First-principles data

| crystal | symmetry | case | functional | result |
|---|---|---|---|---|
| HgMn4O5 | No. 87 | spins ferromagnetic | AM05 | density of states within about 0.4 eV of the Fermi level 0.320 states/eV per atom; spin polarisation near the Fermi level 61.55 %; largest spin moment on one atom 3.897 μB |
| Mo3S2Te6Zr | No. 156 | on the lattice of TiMo3S2Te6 | DFT-LDA | density of states within about 0.4 eV of the Fermi level 0.402 states/eV per atom |